Simulation summary

According to DFT (LDA), Sc₃In₂Ga₃ (P6̄m2) has an average DOS within approximately ±0.2 eV of the Fermi level of 0.849 states/eV per atom.
At the DFT-r2SCAN level, LiBi (P4/mmm) (remark: doubtful) shows an average DOS within approximately ±0.2 eV of the Fermi level of 0.314 states/eV per atom.
At the DFT-PBEsol level, SnSi7 (P3m1) (+1% biaxial strain in the (0001) plane) shows a strain component in the direction normal to (0001) of -0.365 %.
At the optB88-vdW level, W₃MoSi₈ (C2/m) (pressure: 4 GPa) shows a mean atomic volume of 13.5 Å3/atom.
At the DFT-PBE level, Mg3SnO4 (Cmmm) shows a calculated band gap of 0.56 eV.
At the DFT (LDA) level, YRu3Si2 (P6/mmm) shows an average DOS within approximately ±0.2 eV of the Fermi level of 0.910 states/eV per atom.
According to SevenNet-l3i5 (machine-learned potential), CuCr4VS8 (F-43m) (remark: not the ground state) has a mean atomic volume of 17.8 Å3/atom.
According to rev-vdW-DF2, Nb₂S₂TeSe (R3m) (+1.5% isotropic strain within the (0001) plane) has an average DOS within approximately ±0.4 eV of the Fermi level of 0.741 states/eV per atom.
According to DFT-PBEsol, an atomically thin sheet of Ge₂MoCrTe₆ (biaxial strain ε∥ = -2%) has a total magnetic moment per atom of 0.56 Bohr magnetons per atom.
At the DFT-HSE06 level, sodium hexafluorophosphate (Fm3̄m) shows a calculated band gap of 9.64 eV.
According to DFT-PBEsol, an atomically thin sheet of zirconium(IV) sulfide (remark: without LO-TO splitting) has a highest-frequency Γ mode without LO–TO splitting of 342 1/cm.
According to RPBE, NbGe₂Sb (R3m) (at the lattice parameters of VGe₂Sb) has an average DOS within approximately ±0.2 eV of the Fermi level of 0.590 states/eV per atom and an average Fermi velocity of 3.421 10⁵ m/s.